Calculated properties

Within r²SCAN+rVV10, Ba$_{3}$Sn$_{2}$O$_{4}$Te$_{3}$ (space group R3m, No. 160) is found to have a ΔH$_{f}$ of -1.94 eV/atom.

TaO(AsO$_{4}$) (space group C2, No. 5) was studied in DFT (r2SCAN), where its ΔH$_{f}$ equals -2.20 eV/atom.

monoclinic aluminum niobate was studied in DFT-PBE, where its ΔH$_{f}$ equals -2.83 eV/atom.

Within DFT (r2SCAN), LaRh$_{2}$Te$_{2}$ (space group I4/mmm, No. 139) is found to have a ΔH$_{f}$ of -0.78 eV/atom.

Within DFT (r2SCAN), RbLiB$_{2}$O$_{4}$ (space group P2$_{1}$, No. 4) is found to have a ΔH$_{f}$ of -2.45 eV/atom.

Within DFT (r2SCAN), Ti$_{4}$Be$_{3}$Si$_{3}$ (space group Pmmm, No. 47) is found to have a ΔH$_{f}$ of -0.59 eV/atom.

Within DFT (r2SCAN), ZnCo2Se4 (space group P-3m1) is found to have a ΔH$_{f}$ of -0.33 eV/atom.

Within DFT (r2SCAN), La$_{2}$AlMoO$_{6}$ (space group P2$_{1}$/c, No. 14) is found to have a ΔH$_{f}$ of -3.18 eV/atom.

PbMnO3 (space group P63/mmc) was studied in DFT-PBE, where its ΔH$_{f}$ equals -1.43 eV/atom.

CsCd4As3 (space group R-3m) was studied in hybrid DFT (HSE06), where its ΔH$_{f}$ equals -0.31 eV/atom.

RbAgLa$_{2}$Se$_{4}$ (space group R3m, No. 160) was studied in r²SCAN+rVV10, where its ΔH$_{f}$ equals -1.76 eV/atom.

Within r²SCAN+rVV10, TlHgF3 (space group Cmcm) (no spin) is found to have a ΔH$_{f}$ of -1.75 eV/atom.

Within r²SCAN+rVV10, RaAl2Te4 (space group P4/nbm) is found to have a ΔH$_{f}$ of -1.04 eV/atom.

Within DFT-PBE, LuAsS (space group Pnma, No. 62) is found to have a ΔH$_{f}$ of -1.47 eV/atom.

Within r²SCAN+rVV10, Sr2IrH5 (space group I4mm) is found to have a ΔH$_{f}$ of -0.70 eV/atom.

Within r²SCAN+rVV10, NaLi$_{2}$Zn$_{3}$P$_{3}$ (space group R3m, No. 160) (NM calculation) is found to have a ΔH$_{f}$ of -0.51 eV/atom.

Within r²SCAN+U, Li$_{7}$Co$_{3}$O$_{10}$ (space group P$\bar{1}$, No. 2) is found to have a ΔH$_{f}$ of -1.64 eV/atom.

cubic cesium iodide was studied in DFT-PBE, where its ΔH$_{f}$ equals -1.54 eV/atom. In the lab, CsI (Pm-3m) shows a formation enthalpy of -337 kJ/mol, or -1.746 eV/atom (298 K).

Within DFT (r2SCAN), SrRuZnP$_{2}$ (space group P4/nmm, No. 129) is found to have a ΔH$_{f}$ of -0.89 eV/atom.

LaAgSe2 (space group Amm2) was studied in HSEsol, where its ΔH$_{f}$ equals -1.38 eV/atom.

Within DFT (r2SCAN), BaThO$_{3}$ (barium thorate) (space group Imma, No. 74) is found to have a ΔH$_{f}$ of -3.63 eV/atom.

Within DFT (LDA), NbNi$_{8}$Ga (space group P4/m, No. 83) is found to have a ΔH$_{f}$ of -0.24 eV/atom.

Li$_{2}$Mo$_{3}$Se$_{4}$ (space group R$\bar{3}$, No. 148) was studied in DFT (r2SCAN), where its ΔH$_{f}$ equals -0.88 eV/atom.

Within DFT (r2SCAN), NaCuO (space group P63/mmc) is found to have a ΔH$_{f}$ of -1.04 eV/atom.